Simulation summary

crystal & space group & system & functional & result \\
\hline
NbTi3O8 & C222 & - & DFT-PBE & maximum site-projected spin moment 0.107 μB \\
MnCl2 & - & sheet & DFT-PBEsol & directional harmonic mean hole mass ⟨1/m$_h$*⟩⁻¹ 1.081 m₀; maximum site-projected spin moment 4.508 μB \\